PBEsol run on CsGeBrI2 (space group P4/mmm), in the unit cell of CsGeClI2 finished: bulk modulus = 28 GPa
MACE-MPA-0 (machine-learned potential) run on Hf2GeSiO8 (space group I-4) finished: bulk modulus = 223 GPa
PBE run on Cd3In (space group Pm-3m), in the unit cell of Ag3In finished: bulk modulus = 127 GPa
SevenNet-0+D3(BJ) (machine-learned potential) run on ordered InSe0.5S0.5 (space group R3m) finished: bulk modulus = 38 GPa
MACE-MPA-0+D3(BJ) (machine-learned potential) run on ordered InSe0.625S0.375 (space group P3m1) finished: bulk modulus = 28 GPa
PBEsol run on LiRhO2 (space group R-3m), in the unit cell of LiCoO2 finished: bulk modulus = 263 GPa
PBE+D3(BJ) run on Bi2S (space group P-3m1) finished: bulk modulus = 49 GPa
MACE-MPA-0 (machine-learned potential) run on ordered ZnSe0.5Te0.5 (space group P3m1) finished: bulk modulus = 49 GPa
PBEsol run on B2SbAs (space group P-4m2) finished: bulk modulus = 120 GPa
PET-OMat-S (machine-learned potential) run on MgCoO2 (space group P3m1) (remark: not the ground state) finished: bulk modulus = 121 GPa
PBEsol run on Ga5AlP5Sb (space group P3m1), in the unit cell of Ga5AlAs5Sb finished: bulk modulus = 48 GPa
PET-OMAD-S (machine-learned potential) run on WSiAs (space group P4/nmm) finished: bulk modulus = 178 GPa
PET-OMAD-S (machine-learned potential) run on chalcopyrite ZnGeAs2 (space group I-42d) finished: bulk modulus = 65 GPa
PBEsol run on Ag2InGaS4 (space group I-4) finished: bulk modulus = 68 GPa
SevenNet-l3i5 (machine-learned potential) run on Lu3InGaN5 (space group R3m) finished: bulk modulus = 192 GPa
PBE run on SrHfO3 (strontium hafnate) (space group Pm-3m), in the unit cell of SrTiO3 finished: bulk modulus = 296 GPa